Computed values

* TiSiC2 (space group R3m, #160), Al on the Si site, ε_biaxial = -1%, strain plane (0001) in the ordered-cell basis, doping level 1/16: PBEsol energy of substitution 1.5 eV
* ScBN2(001) surface (space group C2/m, #12), slab thickness = 9.9 Å: MACE-MPA-0 (machine-learned potential) specific surface energy 0.6 J/m²
* Hf4C3N (space group R-3m, #166), neutral antisite N on the C sublattice (site 1 of 2), 32-site supercell, all Δμ = 0 relative to the elemental phases: PET-OMat-S (machine-learned potential) defect formation energy -1.7 eV
* InAl2N3 (space group Cm): PBE+D3 V/N 12 Å³/atom
* GePbCSn(11-20) surface (space group P3m1, #156), slab thickness = 6.1 Å: PBEsol specific surface energy 0.1 J/m²
* SnPbSSe, sheet: PET-OMat-S (machine-learned potential) E_f -0.5 eV per atom
* Sn2GePb (space group P3m1, #156): PBE density of states within about 0.2 eV of the Fermi energy 0.208 states/eV per atom, avg. Fermi velocity v_F 4.061 10⁵ m/s
* HfIrSi2 (space group Pmn2_1, #31): SevenNet-0 (machine-learned potential) (remark: without LO-TO splitting) highest optical phonon frequency at Γ 328 1/cm